DFT results

crystal	space group	method	nearest-neighbour Mg–O distance [Å]	nearest-neighbour Sc–O distance [Å]	nearest-neighbour Bi–O distance [Å]
BiMg2ScO6	R3	DFT (r2SCAN)	2.04	2.06	2.08